crystal; space group; case; theory; result
MgCd3Te2S2; Fmm2; -; r2SCAN+rVV10+SOC; "direction-averaged hole mass mh (harmonic mean) 0.297 m_0; ΔH_mix relative to MgCd3Te4 (I-42m) and MgCd3S4 (I-42m) 39.36 meV/atom"
C49-titanium disilicide; -; +1% equibiaxial strain in (100); hybrid DFT (HSE06); minimum optical phonon frequency ω_min at the Γ point (imaginary modes negative) 199.2 1/cm
Hf2SnPtSe8; P3m1; in the unit cell of Hf2SnPtS8; r2SCAN+rVV10; computed VBM–CBM gap 0.00 eV
AuCu5; P4/mmm; -; hybrid DFT (HSE06); volume per atom 13.0 A^3/atom